DFT results

Crystal; System; Functional; Remark; Result
(CH3)3CNH* + O* → (CH3)3CN* + OH* on Mo(110); -; RPBE//rev-vdW-DF2; not checked against measurements; reaction energy relative to isolated adsorbed species, without coadsorbate interactions 0.06 eV
fluorine substituting for oxygen in amorphous indium gallium oxide with In:Ga = 3:1; at an O site originally bonded to Ga at 1.95 Å, In at 2.14 Å, In at 2.26 Å, In at 2.45 Å; HSE06; "a learned potential made the glass; not checked against measurements; one site in one model"; "incorporation energy of ½F2 into the O vacancy (initial charge 0, final charge +1, Fermi energy at the CBM, negative if exothermic) -4.68 eV; incorporation energy of ½F2 into the O vacancy (initial charge +2, final charge +1, Fermi energy at the CBM, negative if exothermic) -4.27 eV"
PO2⁻ formation by electron attachment to gas-phase PO2H with loss of a neutral hydrogen atom; -; r2SCAN-D4//ωB97X-D3(BJ); not checked against measurements; thermochemical onset at 0 K 0.15 eV
rutile-phase TiO2 containing 1 Be in place of Ti and 2 F in place of O per 16 formula units; lowest arrangement found, stress-free, space group P1, the ideal rutile cell's axes a ≤ b; PBEsol on r2SCAN+rVV10 geometries; "not checked against measurements; the rutile cell is partly reconstructed; the rutile cell can't hold a distortion that may lower it"; "⟨Z*aa⟩ of O -2.92 e; average Born effective charge of O along the b axis -3.00 e; mean cc component of the Born effective charge tensor of O -3.46 e; ⟨Z*aa⟩ of F -1.56 e; average Born effective charge of F along the b axis -1.52 e; mean cc component of the Born effective charge tensor of F -1.96 e"
cubic diamond (carbon); iron at a substitutional site (Fe_C), net spin 0 μB at charge 0 and 1 μB at charge -1; r2SCAN + one-dimensional multiphonon theory with HSE06 coupling; "from an extrapolated curve; other routes probably dominate; such values missed their lab check badly, and real capture can be far faster"; σn (direct multiphonon, 300 K, q = 0) 6.7e-18 cm²
gas-phase ion-pair formation e⁻ + NEt3 → CH3CH2N(CH2CH2)CH2CH3⁺ (rearranged) + H⁻ + e⁻; parent molecule: triethylamine; r2SCAN-D4//ωB97X-D3(BJ); not checked against measurements; thermochemical onset at 0 K 7.90 eV
gas-phase reaction Fe(dmp)3 → Fe(dmp)2 + dmp; dmp: 3-dimethylaminopropyl; PBE0-D3(BJ); "not checked against measurements; a ground state's spin is unsure"; "enthalpy of bond dissociation at 298 K 133.4 kJ mol⁻¹; reaction entropy change at 298 K, 1 bar 241 J/(mol K)"
gaseous InMe2(Me-amd); name: (N,N'-dimethylacetamidinato)dimethylindium; ωB97M-V//ωB97X-D3(BJ); -; "N 2p AO contribution to the ionized MO (vertical ionization) 87 %; H 1s AO contribution to the ionized MO (vertical ionization) 10 %; root-mean-square (RMS) radius of the orbital from which the electron is removed in vertical ionization 1.8 Å"
adsorbate-free Ta (110) facet; "C atom (in C2H5S; bonded to 2 H, C and S) of reacted EtSH (split into C2H5S (on Ta) and H (on Ta)), coverage 0.81 per nm²"; r2SCAN on r2SCAN+rVV10 geometries; other products may be lower; "ground-state q_Bader(C) -0.15 e; net Bader charge of the core-ionized carbon atom, core-hole charge included -1.09 e; adsorbate's uptake of Bader electrons in response to core ionisation (overstates the charge transfer) 0.71"
glassy HfF4; reaction Hf* + CO(g) → Hf(CO)* at a top Hf atom (originally bonded to 6 F), 1.39 nm² cell; ωB97M-V//r2SCAN+rVV10; "not checked against measurements; one site of one small amorphous model"; ligand uptake energy (negative = exothermic) -0.48 eV
amorphous InGaZnO4 generated with a cooling rate of 270 K/ps; "In atom (with a share of the trapped electrons; neighbours O at 2.11, 2.15, 2.17 and 2.18 Å; nearest metal Ga at 3.03 Å; 1.98 Å from the defect) at an O vacancy (charge 0; the missing O was bonded to 2 In and 1 Ga; nearest metals Ga at 1.7 Å, In at 2.0 Å, In at 2.5 Å, Zn at 2.9 Å and In at 3.0 Å)"; r2SCAN; "not checked against measurements; a learned potential made the glass; with the core hole its sign may differ"; "initial-state indium 1s core-electron binding energy minus its mean value in the film without defects 0.29 eV; In 1s binding energy shift in the initial-state approximation, relative to the same atom without the defect 0.14 eV"
the gas-phase dissociative electron attachment e⁻ + SiF2(NH2)2 → SiF2(NH2)⁻ + NH2; -; ωB97M-V//ωB97X-D3(BJ); not checked against measurements; thermochemical onset at 0 K 3.28 eV
gas-phase dissociative electron attachment e⁻ + SiH3(dmae) → SiH2(dmae) + H⁻; dmae: 2-dimethylaminoethoxo; B2GP-PLYP-D3(BJ)//ωB97X-D3(BJ); not checked against measurements; thermochemical onset at 0 K 3.24 eV
chlorine substituting for oxygen in amorphous indium zinc oxide with In:Zn = 5:1; mean over sites, Fermi level at the conduction band minimum, against ½Cl2 and ½O2; r2SCAN; "a learned potential made the glass; not checked against measurements; the sites that gave a value needn't be typical; some sites trap no further electrons; some of its traps are shallow in r2SCAN, and may ionise in a larger cell"; defect formation energy E^f[X^q] for q = -1 4.03 eV
gaseous MoO(Me-amd); name: (N,N'-dimethylacetamidinato)oxomolybdenum; binary-encounter-Bethe (BEB) theory on Hartree-Fock orbitals with an ωB97M-V threshold; "not checked against measurements; Hartree-Fock's electronic state may differ from DFT's"; "total electron-impact ionization cross section at 8 eV 0.225 Å²; total electron-impact ionization cross section at 10 eV 0.622 Å²; total electron-impact ionization cross section at 12 eV 1.29 Å²; total electron-impact ionization cross section at 15 eV 2.84 Å²; total electron-impact ionization cross section at 20 eV 6.57 Å²; total electron-impact ionization cross section at 30 eV 12.5 Å²"
a single In adatom on monolayer MoS2; -; HSE06+D3(BJ)//r2SCAN+rVV10; "the same calculation in r2SCAN+rVV10 missed its lab check on metal adatoms; D3's coefficients switch near this geometry"; adatom binding energy relative to the free atom (negative = bound) -1.590 eV